Computed values

crystal	case	theory	remark	energy of the saddle point relative to the starting site, without zero-point energy [eV]
outward N diffusion at the Si-terminated (112) surface of tetragonal MoSi2	1.2 × 10¹⁴ N atoms/cm², migration from the most favorable site 2.15–4.3 Å deep to the most favorable one no deeper than 2.15 Å	BEEF-vdW on rescaled rev-vdW-DF2 geometries	not checked against measurements; not the effective barrier, as the route passes a lower minimum that would trap the atom	0.31
subsurface P migration toward the (111) surface of Mo	1.9 P per nm², outward diffusion, most stable site at 2.15–4.3 Å depth to most stable site on the surface	RPBE on rescaled rev-vdW-DF2 geometries	not checked against measurements; run without spin, though it may be magnetic; metastable, as a structure with a displaced host atom lies over 1 eV lower; the saddle leads to a state with a displaced host atom; not the effective barrier, as the route passes a lower minimum that would trap the atom	0.15